{"compound": "monoclinic Eu₂Os₃B₅", "space_group": "C2, monoclinic", "method": "DFT-r2SCAN", "net magnetic moment [μB per atom]": 0.00}
{"compound": "monoclinic Ba₆RhSe₂I₃", "space_group": "C2/m, monoclinic", "method": "r2SCAN+rVV10", "nearest neighbours (Ba–Rh) [Å]": 3.00, "nearest neighbours (Ba–Se) [Å]": 3.25, "nearest neighbours (Ba–I) [Å]": 3.57}